DFT results

compound	system	theory	formation energy [eV per atom]
NiCl<sub>2</sub>	nanosheet	rVV10	-0.78